Calculated properties

MnCuSeTe [#8] / PBEsol / unit-cell parameter a 6.965 Å / unit-cell parameter b 4.074 Å / unit cell dimension c 7.036 Å
Al₂GaInP₄ [#38], Ti_{In}, 1 in 4 / r2SCAN / unit-cell parameter a 3.912 Å / unit-cell parameter b 7.886 Å / unit cell dimension c 11.18 Å / ⟨d⟩ from the doped site to its 4 NNs 2.429 Å / volume change per atom -0.668 %